Formula; Space group; Functional; Mean interband ε2 from 800 to 2500 nm
Ir₂Mo; No. 62; r²SCAN; 57
OsYB₂; No. 62; r²SCAN; 24
La2PtSe; P63/mmc; r2SCAN+rVV10; 25
Rh₂GeAs; No. 11; r²SCAN; 14
Ir₂LaSi; No. 141; r²SCAN; 30
Al₃Ga₂La₃; No. 63; r²SCAN; 30
Al₃Ho₂Ge₄; No. 64; r²SCAN; 42
Ti₄CuS₈; No. 166; r²SCAN; 8.2
dizirconium silicide; No. 140; r²SCAN; 32
AlCaGe; No. 62; r²SCAN; 23
Zn₃Ni₄Ta; No. 123; r²SCAN; 39
Al₂ZnZr₃; No. 123; r²SCAN; 30
Ir₈Cr; No. 139; r²SCAN; 65
Rh₃Ni₂W; No. 65; r²SCAN; 63
Sn₃Ga₂La₃; No. 63; r²SCAN; 30
OsLaSi; No. 129; r²SCAN; 17
Li2NiSi3; P63/mmc; r²SCAN; 27
GaNbTaC; No. 164; r²SCAN; 24
MoPd3Pt3; P63/m; r²SCAN; 89
Zn₂Pd₅; No. 15; r²SCAN; 47
NiHf₂N; No. 63; r²SCAN; 30
Ru₂Zr₃Si₄; No. 12; r²SCAN; 33
Bi₂InBa₂; No. 127; r2SCAN+rVV10; 16
MoScB₃; No. 63; r²SCAN; 36
In₂PtPd₃; No. 65; r²SCAN; 37
Ba2GaAl7; P-4m2; r²SCAN; 24
CoMn₃; No. 63; r²SCAN; 31
NbCuZnGa; Pmmm; r²SCAN; 20
AgPt₂PdCa₄; No. 166; r²SCAN; 32
Mg₂GeBi; No. 160; r2SCAN+rVV10; 13
GaCu₂YGe; No. 129; r²SCAN; 26
HfScCa₂P₄; No. 10; r²SCAN; 12